Calculated properties

BaC₂O₄·2H₂O (P2₁/c) was studied in r2SCAN+rVV10 shifted to the HSE06 gap, where its n(0) equals 1.62, its high-frequency dielectric constant equals 2.62, its refractive index at a wavelength of 589 nm equals 1.64, its long-wavelength Δn equals 0.203, its 589 nm birefringence equals 0.216 and its Abbe no. equals 56.